DFT-PBEsol gives Ni replacing Au (next to 6 Sb) in Au4GeSb3 (#221) (1/16 substitution) a mean density of states in a window of roughly ±0.4 eV centred on EF of 0.416 states/eV per atom. r2SCAN+D3(BJ) gives Bi replacing Hg in cadmium mercury sulfide CdHg2S3 (#5) (1/8 substitution) a substitution energy E_sub of 0.8 eV. DFT (LDA) gives the titanium zinc germanide Ti2ZnGe3 (#38) (remark: doubtful: it includes the strain energy of another functional's geometry) a ΔEf of -0.4 eV atom⁻¹. PBEsol+DMFT gives the niobium cobalt phosphide NbCoP (#189) a calculated electronic band gap of 0.0 eV. SevenNet-0 (machine-learned potential) gives the lithium tantalum ruthenium silicide LiTaRuSi (#216) an elastic tensor component C11 of 161.3 GPa, an elastic tensor component C12 of 165.3 GPa and an elastic tensor component C44 of 21.80 GPa. DFT-HSE06 gives Bi replacing Te in Ga4SnSb2Te (#121) (1/4 substitution) a calculated largest Eg near the Fermi energy of 0.350 eV and a calculated electronic gap between occupied and empty levels of 0.000 eV. DFT-r2SCAN gives CsRbBr2F2 (I4mm) an effective mass of electrons of 1.40 m_0. DFT-r2SCAN gives Ni replacing Pd (next to 3 Ir and 9 Pd) in Ir2Pd3 intermetallic (#166) (1/21 substitution) a cell parameter a of 2.738 Å, a unit cell dimension c of 33.44 Å, an average distance from the dopant site to its 12 nearest neighbors of 2.714 Å and a change in average atomic volume of -0.711 %. SevenNet-0 (machine-learned potential) gives the (11-20) facet of lanthanum ruthenium aluminum oxide La2RuAlO6 (#148) (t_film = 11.1 Å) an E_surf of 1.0 J/m2. rev-vdW-DF2 gives a neutral Pb vacancy in PbCd3SeTe3 (Pmm2) (32-atom cell, from the pure elements) (remark: doubtful: it includes the strain energy of another functional's geometry) a ΔEf of 1.2 eV. DFT-r2SCAN predicts that the tantalum niobium oxide TaNbO5 (#11) has a cell parameter a of 3.918 Å, a b of 3.832 Å, a unit cell dimension c of 12.99 Å and an angle between the a and c axes of the conventional cell of 90.07 degrees. PET-OMat-S (machine-learned potential) gives a neutral Ge vacancy defect (9-fold site) in yttrium germanide Y2Ge3 (#71) (25-atom supercell, Y-rich conditions) a ΔEf of 0.1 eV. DFT-r2SCAN predicts that a neutral Zn-on-Au antisite in Nb4AuZnC2 (P-6m2) (32-atom cell, from the pure elements) has a ΔEf of 0.2 eV. DFT-PBEsol predicts that a neutral Mg vacancy in Mg3Y3IrCuZn (P3) (27-atom cell) has a mean density of states in a window of roughly ±0.4 eV centred on EF of 0.776 states/eV per atom. DFT-r2SCAN predicts that the Cd5S3Se2(100) surface (#44) (t_film = 8.4 Å) has an ionization potential (IP) of 6.2 eV. DFT (LDA) gives neutral Sb on the Zr site (17-fold site) in Zr5Sb3P (#193) (supercell of 36 atoms) a mean density of states in a window of roughly ±0.4 eV centred on EF of 0.569 states/eV per atom.